Simulation summary

PBE+SOC predicts that fluorite-type PtSn₂ (-2.4% (001) biaxial strain, out-of-plane dimension fixed) has an electronic density of states near the Fermi level (within about 0.2 eV) of 0.327 states/eV per atom and an average vF of 8.359 10⁵ m/s.
r2SCAN+D3(BJ) predicts that hcp aluminium has an electronic density of states near the Fermi level (within about 0.2 eV) of 0.377 states/eV per atom, an average vF of 15.20 10⁵ m/s, a Hill shear modulus of 33.54 GPa, a Young's modulus (Voigt–Reuss–Hill average) of 89.82 GPa, an elastic stiffness coefficient c11 of 152.0 GPa and an elastic stiffness coefficient c12 of 69.41 GPa. In the lab, Al (Fm-3m) shows a shear modulus of 25.5 GPa (polycrystal, 293 K) and a Young's modulus of 70.3 GPa (isotropic).